First-principles data

crystal  space group  system  theory  result
SrGeMoO6  P312  -0.75% biaxial strain in the (11-20) plane  PET-OMAD-S+D3(BJ) (machine-learned potential)  energy relative to the unstrained cell 0.699 meV/atom; mean in-plane stress, positive in tension -1.101 GPa
Li2PbO3  Cmc21  lattice fixed to that of Li2GeO3  HSE06@PBE  computed smallest direct gap 2.368 eV